DFT results

crystal & space group & case & functional & remark & surface energy [J/m²] \\
\hline
orthorhombic MgB12C2 (101) surface & - & - & r²SCAN & - & 2.60 \\
C2 In2 Nb3 Zr1 (0001) surface & P3m1, #156 & - & r²SCAN & - & 1.87 \\
Cl2 Se1 (103) surface & P212121, #19 & - & r2SCAN+D4 & - & 0.12 \\
Ba1 O6 Ti1 W1 (110) surface & Pmc21, #26 & - & r2SCAN+rVV10 & - & 0.83 \\
stannite Ag2ZnGeS4 (110) surface & - & - & r²SCAN & - & 0.45 \\
Bi1 Pt2 S1 (001) surface & P4/nmm, #129 & - & r²SCAN & perhaps lowered by a distortion & 0.24 \\
Sc4 Si1 Te3 (011) surface & P2/c, #13 & - & r²SCAN & - & 0.70 \\
double perovskite Cs2InSbCl6 (331) surface & - & - & r2SCAN+rVV10 & perhaps lowered by a distortion & 0.19 \\
As2 Au1 Pt9 Se6 (001) surface & P1, #1 & - & PBEsol & - & 0.83 \\
Ag1 Ca1 I3 (20-3) surface & C2/m, #12 & - & r²SCAN & - & 0.10 \\
C3 Si1 Ti4 (0001) surface & R-3m, #166 & - & r²SCAN & - & 2.75 \\
Be1 La2 O4 (10-1) surface & P21/c, #14 & - & r²SCAN & - & 0.93 \\
Ba4 O4 Sc1 (310) surface & I4/m, #87 & - & PBEsol & - & 0.40 \\
Al2 Ga1 In1 Sb4 (101) surface & P-42m, #111 & - & r2SCAN+rVV10 & - & 0.68 \\
Be3 Cr1 N4 (221) surface & P-43m, #215 & non-spin-polarized & r²SCAN & may be polar & 2.35 \\
Li3Pd4Al & Im-3m & (211) surface & PBEsol & - & 1.59 \\
Ac1 Ga1 O6 Sr1 Ti1 (001) surface & P4/nmm, #129 & - & r²SCAN & - & 1.26 \\
Be1 S3 Si1 (100) surface & P-42m, #111 & - & r²SCAN & - & 0.29 \\
Al2 Mg1 P4 Si1 (010) surface & Pmc21, #26 & - & r2SCAN+rVV10 & may be polar & 1.21 \\
O26 Sn7 Ti6 (100) surface & P21/c, #14 & - & r²SCAN & - & 1.28 \\
HoNiC2 & Amm2 & (102) surface, no spin & r²SCAN & - & 1.73 \\
Ga2 O6 Rh1 Sc1 (0001) surface & R-3m, #166 & - & r²SCAN & may be polar & 1.38 \\
Se8 Sr1 Ta1 Ti1 Tl5 (120) surface & P2, #3 & - & r2SCAN+rVV10 & - & 0.36 \\
Ag2 Br4 Hg1 (241) surface & Cmmm, #65 & - & r2SCAN+rVV10 & - & 0.27 \\
Ge5 Nb19 (22-1) surface & P2/m, #10 & - & r²SCAN & - & 2.15 \\
Ba1 Ge3 Ru1 (001) surface & I4mm, #107 & - & r²SCAN & - & 0.92 \\
CaIrSi3 & I4mm & (112) surface & r²SCAN & - & 1.25 \\
Al1 As2 K6 (130) surface & Ibam, #72 & - & r²SCAN & - & 0.18 \\
Be2 P2 Yb1 (0001) surface & P-3m1, #164 & - & r2SCAN+rVV10 & - & 0.85 \\
Cs1 Cu1 Nd1 Te3 (10-2) surface & P21/m, #11 & - & r2SCAN+rVV10 & - & 0.37 \\
As6 Ga1 Li1 Si5 (11-23) surface & P31m, #157 & - & r²SCAN & - & 0.50 \\
O3 Rh1 Sc1 (0001) surface & R3c, #161 & - & r2SCAN+rVV10 & may be polar & 2.04 \\